Calculated properties

Compound, Symmetry, System, Functional, Remark, Result
CuAu-ordered Al0.5Ga0.5As, -, -, GW (G₀W₀@PBEsol), -, theoretical VBM–CBM gap 1.53 eV
Pb2MoWO8, I-4, -, PET-OMAD-S (machine-learned potential), -, Hill-averaged shear modulus GH 24.07 GPa; Hill Young's modulus EH 64.80 GPa; frequency of the highest optical mode at Γ in the computed cell 886.9 1/cm; enthalpy of mixing ΔH_mix from the I41/a end members PbMoO4 and PbWO4 -0.027 meV atom⁻¹; ν_VRH 0.346; longitudinal sound velocity vl (polycrystalline) 3.645 km/s
Mn2PdNi, "P4/mmm, No. 123", "(110) face, 6.1 Å thin film", DFT-PBEsol, -, electronic density of states near the Fermi level (within about 0.2 eV) 0.640 states/eV per atom; spin polarisation near the Fermi level -22.86 %; maximum local spin moment 3.784 μ_B
SbVO4, I-4m2, -, optB88-vdW, not the ground state, net spin moment 0.31 μB/atom
cadmium cyanamide, "C2/m, No. 12", -, r²SCAN0, -, theoretical VBM–CBM gap 4.63 eV
TiGaSb, "Fdd2, No. 43", "(100) face, 5.3 Å thin film", rev-vdW-DF2, doubtful: it includes the strain energy of another functional's geometry, surface formation energy 0.88 J/m2
SnGe, F-43m, -, MS2, doubtful, electronic density of states near the Fermi level (within about 0.2 eV) 0.017 states/eV per atom
platinum(IV) sulfide, "P-3m1, No. 164", "2D sheet, 3 layers thick", PBE+D3(BJ), -, EA 4.81 eV